We ran DFT (r2SCAN) on TbMoN3 (I4_1, #80) and found that its density is 7.30 g cm⁻³ and its energy above the lowest-energy combination of other phases is 36 meV atom⁻¹.
When CaLa4N4 (I4/m, #87) is calculated with DFT (r2SCAN), the density is 5.91 g cm⁻³, the energy above the lowest-energy combination of other phases is 33 meV atom⁻¹, the cohesive energy is 5.43 eV per atom and the N(E_F) is 0.26 per eV per atom.
We ran r2SCAN+rVV10 on (OF2)(SF6) (Cm, #8) and found that its density is 2.53 g cm⁻³, its energy above the lowest-energy combination of other phases is 34 meV atom⁻¹ and its cohesive energy is 2.67 eV per atom.
When Ca4Ta3NbN8 (R-3m, #166) is calculated with DFT (r2SCAN), the density is 7.83 g cm⁻³, the energy above the lowest-energy combination of other phases is 26 meV atom⁻¹, the cohesive energy is 6.23 eV per atom and the N(E_F) is 0.32 per eV per atom.